Ag5Au2 [I4/mmm], +2% biaxial strain in the (100) plane / r2SCAN / lattice constant c 29.80 Å / density 12.45 g/cm³ / mean distance to the nearest neighbour 2.840 Å / shortest distance from Au to its first shell of neighbours 2.840 Å / longest distance from Au to its first shell of neighbours 2.985 Å / strain normal to the (100) plane -1.459 %